DFT results

At the MVS level, Ca5B3O9F (space group Cm, monoclinic) (+1.5% uniaxial strain along [010]) shows a calculated smallest direct gap of 5.215 eV.
At the HSE06 level, RbAgCdTe2 (space group I-4m2) shows a calculated smallest direct gap of 1.713 eV.
According to r2SCAN+D3(BJ), LaHBrI (space group P6_3mc, hexagonal) has a calculated smallest direct gap of 3.703 eV.
According to DSH, SnZr2SSe5 (space group P3m1, trigonal) has a calculated smallest direct gap of 1.881 eV.